First-principles data

Crystal & Case & Theory & Remark & Hf 4f7/2 binding energy (referenced to the vacuum level of the adsorbate-free surface, calibrated to one measured line) [eV] \\
\hline
bare ($\bar{1}$11) surface of monoclinic HfO$_{2}$ & surface Hf atom (bonded to 6 O, and to N of the adsorbate; 0.8 Å below the adsorbate-free surface's top heavy atom) beside intact adsorbed SiH3(NiPr2), coverage 0.76 × 10¹⁴ cm⁻² & r2SCAN ΔSCF on r2SCAN+rVV10 geometries & its lab check passed, but had no case like this; its calibration, in a metal, may not carry over; at best metastable, as a reacted form is lower; less sure for a transition metal in a compound & 21.53 \\